Computed values

We ran optB88-vdW on Mn3SnC (space group P-4m2) and found that its net magnetic moment is 0.00 μB/atom. In the lab, Mn3SnC (perovskite, Pm-3m) shows a saturation moment per atom of 0.42 μB (ferromagnetic, per Mn atom).
When VO2 (space group I4/mmm) is calculated with PBE, the net magnetic moment is 0.33 μB/atom.
We ran r2SCAN on Fe3GeO5 (space group Pmn21) and found that its net magnetic moment is 0.00 μB/atom.
When MnO2 (space group P42nm) (+1% biaxial strain in the (001) plane) is calculated with PBE, the net magnetic moment is 0.00 μB/atom.
When LiMnAs (space group P4/nmm) (under biaxial strain of +1% in the (001) plane) is calculated with LDA, the net magnetic moment is 0.00 μB/atom.
We ran HSEsol on Cs3CoF6 (space group Fm-3m) (remark: not the ground state) and found that its net magnetic moment is 0.40 μB/atom.
We ran PBE on Fe2TiO5 (space group Cmc21) (uniaxial strain ∥ [100]: -1.5%) and found that its net magnetic moment is 0.00 μB/atom.
When VMoSe2Te2 (space group P-6m2) is calculated with LDA, the net magnetic moment is 0.15 μB/atom.
We ran LDA (VWN) on NbReSSe3 (space group P3m1) and found that its net magnetic moment is 0.00 μB/atom.
We ran PBE on FeNiSn2 (space group P6/mmm) (at 6 gigapascals) and found that its net magnetic moment is 0.40 μB/atom.
We ran PW91 on HfCoNiSi2 (space group I-4m2) and found that its net magnetic moment is 0.08 μB/atom.
We ran PBE+U on K2MgCrF7 (space group Imma) and found that its net magnetic moment is 0.27 μB/atom.
When MnBr2 (space group C2/m) (+4.5% [010]/[001] shear strain) is calculated with PBE, the net magnetic moment is 0.00 μB/atom.
We ran PBEsol on FeCo2 (space group R3m) (under biaxial strain of +1.5% in the (10-10) plane) and found that its net magnetic moment is 1.87 μB/atom.
When Heusler MnRu2Si (space group Fm-3m) (under biaxial strain of +1.5% in the (001) plane) is calculated with RPBE, the net magnetic moment is 0.75 μB/atom.
We ran PBE on Mn4GaAlB4 (space group C2/m) and found that its net magnetic moment is 0.17 μB/atom.